Compound  Space group  System  Theory  Heat of formation [eV atom⁻¹]
BiGaInCoLa  P-1, No. 2  P-1 order  GGA-PBEsol  -0.35